Computed values

r2SCAN+rVV10 run on amorphous SiO₂ with a surface Si-CH₃ density of 4.1 nm⁻², surface C atom (bonded to 3 H, and to C of the adsorbate; 0.8 Å below the adsorbate-free surface's top heavy atom) beside reacted C2H4 (turned into C3H7 (with CH3 from the slab, on Si)), θ = 0.69 nm⁻² (remark: one small patch, and a learned potential made the glass; other products may be lower) finished: bond length C-H = 1.09 Å, bond length C-C (to the adsorbate) = 1.52 Å